Q: What does DFT (PBEsol) give for WMoPt2 [Cmmm]?
A: The volume per atom is 15 Å³/atom.

Task: estimate the DFT (PBEsol) result for Co2RhNi3Cd6 [Immm].
Answer: E_f 0.1 eV atom⁻¹

Task: estimate the DFT (r2SCAN) result for ordered Mg0.5Zn0.5Te [P-31m].
Answer: volume per atom 25 Å³/atom

Q: What does DFT (PBEsol) give for CdZr [P4/nmm]?
A: The calculated energy gap is 0.0 eV.

Q: What does r²SCAN+rVV10 give for Fe2Co [P-3m1] (+1.5% biaxial strain in the (0001) plane)?
A: The magnetic moment is 2.4 μ_B/atom.

As measured, unstrained GaN (wurtzite, P63mc) has a static permittivity of 8.9.
Task: estimate the DFT (PBEsol) result for wurtzite GaN [P63mc] (+3% biaxial strain in the (11-20) plane, other dimensions held).
Answer: static dielectric constant ε0 12

Task: estimate the BEEF-vdW result for Co3Ag2Ni [C2/m].
Answer: E_f 0.3 eV atom⁻¹

Q: What does DFT (r2SCAN) give for TiZn2Si [P4/mmm] (-1% biaxial strain in the (001) plane)?
A: The volume per atom is 14 Å³/atom.

Task: estimate the r²SCAN+rVV10 result for Rb2MgCl2Br2 [I4/mmm].
Answer: volume per atom 30 Å³/atom

Task: estimate the PET-OMAD-S (machine-learned potential) result for RbIn4I5 [I4/m] (+2.25% biaxial strain in the (001) plane) (remark: without LO-TO splitting).
Answer: highest optical phonon frequency at Γ 118 cm-1

Q: What does PET-OMAD-S (machine-learned potential) give for Cd2Be4S5Se [R3m]?
A: The E_f is -0.8 eV atom⁻¹.

Q: What does hybrid DFT (HSE06) give for RbI2 [I4/mmm]?
A: The calculated direct gap Eg,dir is 2.726 eV.